1. Li2CoFeO4 in P2/m, No. 10: r2SCAN+U magnetisation 0.00 T, lead of parallel spins over the best other order -4 meV per magnetic atom